Calculated properties

## Ti on Si's site near the interface of SiO2 on Si(001) (model 3), 1.6 Å into the amorphous SiO2 from interface 2, at a site bonded to 4 O
r2SCAN meta-GGA results
remark: one site in one model; shallow levels aren't counted
charge state stable for all Fermi levels in the Si band gap: 0.00 e

## an O vacancy with added Cl near the interface of HfSiO4 on Si(001), 0.4 Å into the amorphous HfSiO4 from interface 1, the upper (001) face of Si against HfSiO4
HISS results
remark: one site in one model; shallow levels aren't counted
charge state stable for all Fermi levels in the Si band gap: 1 e